According to r2SCAN, monoclinic PtCu2Y2Ra3O10 (C2/m, No. 12) has an electron effective mass for density of states calculations of 24 m_e, a conduction-band effective DOS at room temperature of 3e+21 cm^-3, an energy separation to the next conduction band of the same spin of 1.25 eV, an effective mass of holes of 4.9 m_e, a valence-band density-of-states effective mass of 4.4 m_e and a valence-band effective DOS at room temperature of 2.3e+20 cm^-3. At the r²SCAN+U+rVV10 level, trigonal CoBiNaCl6 (P-31c, No. 163) shows an electron effective mass for density of states calculations of 21 m_e, a conduction-band effective DOS at room temperature of 2.5e+21 cm^-3, an energy separation to the next conduction band of the same spin of 0.62 eV, an effective mass of holes of 9.1 m_e, a valence-band density-of-states effective mass of 11 m_e and a valence-band effective DOS at room temperature of 9.7e+20 cm^-3. According to r2SCAN, rhombohedral Al2SrAs2O7 (R32, No. 155) has an electron effective mass for density of states calculations of 4.6 m_e, a conduction-band effective DOS at room temperature of 2.5e+20 cm^-3, a spacing of the two lowest CBs of 0.80 eV, an effective mass of holes of 8.6 m_e, a valence-band density-of-states effective mass of 19 m_e and a valence-band effective DOS at room temperature of 2e+21 cm^-3. According to r2SCAN, orthorhombic VAgSe2 (Pbcm, No. 57) has an electron effective mass for density of states calculations of 3.2 m_e, a conduction-band effective DOS at room temperature of 1.5e+20 cm^-3, an energy separation to the next conduction band of the same spin of 0.00 eV, an effective mass of holes of 3.5 m_e, a valence-band density-of-states effective mass of 5.9 m_e and a valence-band effective DOS at room temperature of 3.6e+20 cm^-3. At the r²SCAN+rVV10 level, SrBr2·6H2O (P321) shows an electron effective mass for density of states calculations of 0.42 m_e, a conduction-band effective DOS at room temperature of 6.9e+18 cm^-3, a spacing of the two lowest CBs of 2.23 eV, an effective mass of holes of 1.9 m_e, a valence-band density-of-states effective mass of 5.3 m_e and a valence-band effective DOS at room temperature of 3e+20 cm^-3. At the r²SCAN+rVV10 level, C10H7Br2NO2 (P-1) shows an electron effective mass for density of states calculations of 12 m_e, a conduction-band effective DOS at room temperature of 1.1e+21 cm^-3, a spacing of the two lowest CBs of 0.00 eV, an effective mass of holes of 4.4 m_e, a valence-band density-of-states effective mass of 4.0 m_e and a valence-band effective DOS at room temperature of 2e+20 cm^-3. At the r²SCAN+rVV10 level, tetragonal Mg2Rb3Cl7 (I4/mmm, No. 139) shows an electron effective mass for density of states calculations of 0.43 m_e, a conduction-band effective DOS at room temperature of 7.1e+18 cm^-3, a spacing of the two lowest CBs of 0.51 eV, an effective mass of holes of 5.2 m_e, a valence-band density-of-states effective mass of 8.9 m_e and a valence-band effective DOS at room temperature of 6.7e+20 cm^-3. According to r2SCAN, orthorhombic UCa2S4 (Pbam, No. 55) has an electron effective mass for density of states calculations of 2.8 m_e, a conduction-band effective DOS at room temperature of 1.2e+20 cm^-3, an energy separation to the next conduction band of the same spin of 0.00 eV, an exchange splitting between the conduction band minima of the two spin channels of 0.85 eV, an effective mass of holes of 3.2 m_e and a valence-band density-of-states effective mass of 4.4 m_e. According to r2SCAN, Na2InBS4 (I-4) has an electron effective mass for density of states calculations of 0.36 m_e, a conduction-band effective DOS at room temperature of 5.4e+18 cm^-3, a spacing of the two lowest CBs of 0.94 eV, an effective mass of holes of 0.77 m_e, a valence-band density-of-states effective mass of 0.77 m_e and a valence-band effective DOS at room temperature of 1.7e+19 cm^-3. At the r²SCAN+U+rVV10 level, V2AtCl5 (Pm) shows an electron effective mass for density of states calculations of 7.5 m_e, a conduction-band effective DOS at room temperature of 5.1e+20 cm^-3, an energy separation to the next conduction band of the same spin of 0.00 eV, an effective mass of holes of 4.1 m_e, a valence-band density-of-states effective mass of 9.0 m_e and a valence-band effective DOS at room temperature of 6.8e+20 cm^-3. At the r²SCAN+U level, triclinic CoLi4O4 (P-1, No. 2) shows an electron effective mass for density of states calculations of 17 m_e, a conduction-band effective DOS at room temperature of 1.7e+21 cm^-3, an energy separation to the next conduction band of the same spin of 0.02 eV, an effective mass of holes of 7.0 m_e, a valence-band density-of-states effective mass of 8.6 m_e and a valence-band effective DOS at room temperature of 6.3e+20 cm^-3. According to r²SCAN+U, hexagonal RaMnCO3F2 (P6_3/m, No. 176) has an electron effective mass for density of states calculations of 0.50 m_e, a conduction-band effective DOS at room temperature of 8.9e+18 cm^-3, an energy separation to the next conduction band of the same spin of 0.15 eV, an effective mass of holes of 43 m_e, a valence-band density-of-states effective mass of 24 m_e and a valence-band effective DOS at room temperature of 2.9e+21 cm^-3.